DFT results

1. InN2Ti2 [P4/nmm, #129]: DFT-r2SCAN volume 13.1 Å³/atom
2. Sc2S3-type Lu2Se3: DFT-r2SCAN volume 27.1 Å³/atom
3. Bi4CaO13Si3 [P6_3, #173]: DFT-HSE06 computed band gap 4.71 eV
4. N3PdW2 [P-6m2, #187], (0001) facet: DFT-r2SCAN surface energy 2.14 J/m2
5. As2Rh [P2_1/c, #14]: DFT-HSE06 computed least direct gap 0.76 eV, computed band gap with spin-orbit coupling 0.70 eV; vs lab value: optical gap = 1.15 eV (powder, 298 K, diffuse reflectance)
6. AgBeNaS4Si [C222_1, #20]: DFT-r2SCAN volume 20.2 Å³/atom
7. LuAl26B54 [P6/mmm]: DFT-r2SCAN formation energy -0.06 eV/atom
8. ErPt [P6_3/mmc, #194]: r2SCAN, harmonic lowest optical phonon at Γ (negative if imaginary) by r2SCAN 106 cm⁻¹, highest phonon at Γ without the LO shift by r2SCAN 143 cm⁻¹, lowest phonon among the waves that double the cell (negative if imaginary) by r2SCAN 46 cm⁻¹, most imaginary phonon (negative, or 0 if there is none) by r2SCAN 0 cm⁻¹, top of the phonon spectrum by r2SCAN 160 cm⁻¹, mean phonon frequency by r2SCAN 102 cm⁻¹
9. Cs6Sb2Se7 [P-1]: HSE06+D3 computed band gap 2.06 eV
10. HfSiO4 [I41/amd], interstitial Cu: r2SCAN, against HSE06's band edges defect's donor level, below the conduction-band bottom 1.63 eV, defect's acceptor level, above the valence-band top 5.62 eV, defect's deepest level, from the nearer band edge 2.08 eV
11. SbP [P2/m]: r2SCAN+rVV10 (remark: with spin-orbit coupling) energy above competing phases 71 meV/atom
12. AlGe2Hf3LaO18Sr5 [C2, #5]: DFT-HSE06 computed band gap 6.38 eV